Calculated properties

Within HSE06@PBE, GeSi3 (space group R3m) is found to have a computed largest eigenvalue gap in the neighborhood of the Fermi level of 1.113 eV and a computed occupied-unoccupied gap of 1.113 eV.

Sn_Al in rhombohedral In₃AlS₆ (space group R3) (1 in 4) was studied in PBE0 (remark: doubtful: the moment doesn't fit the electron count, so bands are partly filled on this k-mesh), where its computed largest eigenvalue gap in the neighborhood of the Fermi level equals 1.437 eV, its computed occupied-unoccupied gap equals 0.000 eV, its cell spin magnetic moment equals 0.750 μ_B and its largest on-site spin moment equals 0.153 μ_B.

Within BLYP, tetragonal InSi₂TaO₈ (space group I-4m2) is found to have a computed largest eigenvalue gap in the neighborhood of the Fermi level of 3.454 eV and a computed occupied-unoccupied gap of 3.454 eV.

S_N (site 4 of 4) in monoclinic Sc₆YN₇ (space group C2/m) (14.3% S) was studied in r2SCAN, where its computed largest eigenvalue gap in the neighborhood of the Fermi level equals 0.504 eV and its computed occupied-unoccupied gap equals 0.000 eV.

Within PBEsol, V_P⁰ (site 2 of 2) in orthorhombic Al₄P₃As (space group Amm2) (32-atom cell) is found to have a computed largest eigenvalue gap in the neighborhood of the Fermi level of 0.677 eV and a computed occupied-unoccupied gap of 0.044 eV.

Within HSE03, hexagonal NbLiO₂ (space group P6₃/mmc) is found to have a computed largest eigenvalue gap in the neighborhood of the Fermi level of 2.217 eV and a computed occupied-unoccupied gap of 2.217 eV.

Within LDA, Si_As in CuAu-ordered Ga₂PAs (1 in 8) is found to have a computed largest eigenvalue gap in the neighborhood of the Fermi level of 0.982 eV and a computed occupied-unoccupied gap of 0.000 eV. Measurements on undoped GaP0.5As0.5 (alloy, F-43m) find a band gap of 2.05 eV.

Within PBE+D3, In2AlN3 (space group P3m1) is found to have a computed largest eigenvalue gap in the neighborhood of the Fermi level of 0.337 eV and a computed occupied-unoccupied gap of 0.337 eV.

Within r2SCAN, monoclinic VTaO₅ (space group P2₁/m) is found to have a computed largest eigenvalue gap in the neighborhood of the Fermi level of 1.922 eV and a computed occupied-unoccupied gap of 1.922 eV.

A sheet of Bi2OS2 was studied in HSE03, where its computed largest eigenvalue gap in the neighborhood of the Fermi level equals 1.282 eV and its computed occupied-unoccupied gap equals 1.282 eV.

monoclinic GaIn₇Se₈ (space group Pm) was studied in PBE+D3(BJ), where its computed largest eigenvalue gap in the neighborhood of the Fermi level equals 0.358 eV and its computed occupied-unoccupied gap equals 0.358 eV.

Within PBE, a neutral Zn vacancy in Mg3ZnO4 (space group R-3m) (32-atom cell) is found to have a computed largest eigenvalue gap in the neighborhood of the Fermi level of 3.438 eV and a computed occupied-unoccupied gap of 0.000 eV.

wurtzite MgTe (space group P63mc) was studied in HSE06, where its computed largest eigenvalue gap in the neighborhood of the Fermi level equals 3.182 eV and its computed occupied-unoccupied gap equals 3.182 eV. Experimentally, MgTe (P63mc) has a band gap of 3.49 eV (β, wurtzite, direct).

tetragonal Al₂SbAs (space group P-4m2) was studied in LAK, where its computed largest eigenvalue gap in the neighborhood of the Fermi level equals 1.344 eV and its computed occupied-unoccupied gap equals 1.344 eV.

A neutral Zn vacancy in ZnS (space group I-4m2) (under -1.2% of biaxial strain in the (001) plane, 32-atom cell) was studied in AM05 (remark: doubtful: the moment doesn't fit the electron count, so bands are partly filled on this k-mesh), where its computed largest eigenvalue gap in the neighborhood of the Fermi level equals 2.034 eV and its computed occupied-unoccupied gap equals 0.000 eV. Measurements on undoped ZnS (phase not stated) find a band gap of 3.66 eV (300 K).

A neutral S vacancy (site 2 of 3) in W3MoS3Se5 (space group P3m1) (36-atom cell) was studied in HSE06@PBE, where its computed largest eigenvalue gap in the neighborhood of the Fermi level equals 0.911 eV and its computed occupied-unoccupied gap equals 0.911 eV.